Calculations on iron in an interstitial position in ZnTe [F-43m] with DD-RSH-CAM (remark: a lower state may be missing; this method missed its lab check) yield a maximum stable charge state of 2 e.